DFT results

r2SCAN+U run on La4CuMn3O12 in P-1, triclinic finished: elastic constant (C24) = -2.4 GPa, elastic constant (C25) = -0.9 GPa, elastic constant (C26) = 6.4 GPa, elastic constant (C34) = -1.8 GPa, elastic constant (C35) = 4.1 GPa, elastic constant (C36) = 0.4 GPa
r2SCAN+rVV10 run on ordered W0.75Mo0.25Te2 in P-6m2, hexagonal finished: elastic constant (C11) = 137 GPa, elastic constant (C12) = 28.3 GPa, elastic constant (C13) = 11.2 GPa, elastic constant (C33) = 44.2 GPa, elastic constant (C44) = 18.8 GPa